First-principles data

SiC(10-10) surface (P63/mmc), 9.9-Å-thick slab | PBE+D3 | D(E) averaged from about 0.2 eV below to about 0.2 eV above E_F 0.432 states/eV per atom
Zr2N(100) surface (P42/mnm), 13.4-Å-thick slab | PBEsol | D(E) averaged from about 0.2 eV below to about 0.2 eV above E_F 0.812 states/eV per atom